[MS1] Rb2TiBrCl5 [#107]: formation energy referenced to the Fm-3m phases of Rb2TiBr6 and Rb2TiCl6 = 2.157 meV per atom